KLaSn2O6 (No. 123) by HSE06@PBE => theoretical minimum direct energy gap 4.102 eV